Calculated properties

zinc manganese fluoride (ZnMnF4) (Pnc2, No. 30) / r²SCAN+U and HSE06 / electronic dielectric constant: 2.31 / ionic permittivity: 5.89 / RI: 1.52 / birefringence δ: 0.014 / electronic zero-frequency reflectivity R(0): 0.043 / electronic polarizability: 5.29 Å³ per formula unit
6R-PbI2 (R-3m) / r²SCAN+rVV10 / frequency-pressure slope of the highest phonon mode: 4.7 cm-1/GPa / −d ln ω_max/d ln V: 0.60 / minimum of −∂ln ω_i/∂ln V over modes with ω_i ≥ 50 cm-1: 0.6 / elastic bulk modulus: 14 GPa; vs measured: PbI2 (P-3m1): bulk modulus = 15.3 GPa
ZnInGaSe2S2 (C2, No. 5) / DFT-r2SCAN (remark: without LO-TO splitting) / highest optical phonon frequency at Γ: 336 cm⁻¹
LTB (I41cd, No. 110) / DFT-HSE06 / electronic dielectric constant: 2.47 / RI: 1.57 / birefringence δ: 0.055 / electronic zero-frequency reflectivity R(0): 0.049 / electronic polarizability: 9.15 Å³ per formula unit; vs measured: refractive index = 1.552 (single crystal, at 632.82 nm, along c, 298 K), size of the birefringence = 0.055 (at 1014 nm)